compound; space group; case; method; remark; result
Mo2WRu3Ni6; C2/m; -3.6% biaxial strain in the (001) plane; r2SCAN; -; "a-axis length 8.808 Å; b 4.950 Å; unit-cell parameter c 6.533 Å; mass per unit volume 12.03 g cm⁻³; mean nearest-neighbour (NN) spacing 2.474 Å; min. Ru–1NN distance 2.475 Å"
In2Ga3AlAs6; Pmm2; -; HISS; -; calculated direct gap Eg,dir 1.349 eV
BSF; Amm2; -; PBEsol+D3(BJ); without LO-TO splitting; highest-frequency Γ mode without LO–TO splitting 1338 cm-1
ordered BeSe0.4Te0.6; I-4m2; -; r2SCAN; -; "lowest q = 0 optical phonon frequency ν_opt (minus sign if imaginary) 71.61 cm-1; direction-averaged optical dielectric constant 6.422; direction-averaged n(0) 2.534; refractive index difference ne − no -0.005"
Al2B3N5; I-4m2; -; rMS-RPBEl; -; average volume per atom 7.7 A^3/atom
Cd6SSeTe4; P3m1; -; r2SCAN+D3(BJ)-ATM; -; ΔEf -0.59 eV atom⁻¹
B7N4As3; I-4m2; -; SCAN+rVV10; doubtful: the gap is so narrow that the bands may be inverted; directionally averaged hole effective mass (harmonic mean) 0.257 m0
Y2MgAl intermetallic; P4/mmm; on the lattice of Y2ZnAl; LDA; -; "DOS near EF (about ±0.2 eV) 0.729 states/eV per atom; mean Fermi speed 2.732 10⁵ m/s"
ordered HgS0.5Se0.5; P3m1; -; CAM-B3LYP; -; calculated direct gap Eg,dir 2.476 eV
tin carbide (SnC); P3m1; +1.6% biaxial strain in the (0001) plane; MACE-MPA-0 (machine-learned potential); -; "E_strain 6.051 meV/atom; avg. in-plane stress (+ = tension) 3.534 GPa"
HfPdGe; P63mc; -; LDA; -; average volume per atom 16.6 A^3/atom
strontium titanium fluoride (SrTiF6); R-3m; -; PBEsol; without LO-TO splitting; highest-frequency Γ mode without LO–TO splitting 622 cm-1